compound; symmetry; case; theory; enthalpy difference with respect to the P-3m1 structure [meV/atom]
CoCu; #166; 10 GPa; MEAM (force field); 84.61